First-principles data

[LAK] C1 N3 Ta2 Ti2 (space group Pm) (remark: doubtful: it includes the strain energy of another functional's geometry): formation energy per atom = -1.10 eV/atom
[PBEsol] Mg6GaAl (space group Amm2): formation energy per atom = -0.01 eV/atom
[optPBE-vdW] Cu1 Hf2 Sn1 (space group P4/mmm): formation energy per atom = -0.16 eV/atom
[PET-OMat-S (machine-learned potential)] Ag1 Al1 Ti6 (space group P-6m2): formation energy per atom = -0.09 eV/atom
[PET-OMat-S+D3(BJ) (machine-learned potential)] BeAlSiPN2 (space group Cc): formation energy per atom = -0.90 eV/atom
[HSE06] Cu3ZnAl2 (space group P4/mmm): formation energy per atom = -0.19 eV/atom
[HSE06] Sr2PtZn (space group Amm2): formation energy per atom = -0.60 eV/atom
[LDA] Al2 Ga1 Mg1 Zn1 (space group I4mm) (remark: doubtful: it includes the strain energy of another functional's geometry): formation energy per atom = -0.05 eV/atom
[PBEsol] Hf1 Ir2 Mg1 (space group Fm-3m): formation energy per atom = -0.77 eV/atom
[MACE-MPA-0 (machine-learned potential)] Sr2MgIn3 (space group Cm): formation energy per atom = -0.41 eV/atom
[SG4] Ca2N2Cl (space group C2/c) (remark: doubtful: it includes the strain energy of another functional's geometry): formation energy per atom = -1.20 eV/atom
[LDA] Ca1 Mn2 N1 P1 (space group Cmcm) (remark: doubtful: it includes the strain energy of another functional's geometry): formation energy per atom = -1.01 eV/atom
[PET-OMat-S (machine-learned potential)] PbGeSiN4 (space group Imma): formation energy per atom = 0.29 eV/atom
[PBEsol] Ag3AsO4 (silver(I) arsenate) (space group P-43n): formation energy per atom = -0.60 eV/atom; vs experimental value: formation enthalpy = -634.6 kJ/mol, or -0.82215 eV/atom
[PET-OMAD-S+D3(BJ) (machine-learned potential)] S5 Se1 Sn3 (space group P31m): formation energy per atom = -0.55 eV/atom
[BLYP] Hf1 Pt1 Zn1 (space group P-62m) (remark: doubtful: it includes the strain energy of another functional's geometry): formation energy per atom = -0.83 eV/atom